{"formula": "Ag2InO4", "sg": "I41/a", "xc": "SevenNet-0 (machine-learned potential)", "G_Hill [GPa]": 39.81, "Hill-averaged Young's modulus [GPa]": 107.4, "elastic stiffness c11 [GPa]": 184.9, "elastic stiffness c12 [GPa]": 87.34, "elastic stiffness c13 [GPa]": 82.37, "elastic stiffness c33 [GPa]": 195.7}